{"compound": "livingstonite HgSb4S8", "method": "DFT (LDA)", "calculated direct band gap [eV]": 1.07}
{"compound": "hexagonal InGaO3", "space_group": "P63/mmc", "system": "on the r2SCAN structure", "experimental value": "InGaO3 (β-Ga2O3 type, C2/m): band gap = 3.3 eV (approximate)", "method": "QSGW", "calculated direct band gap [eV]": 5.33}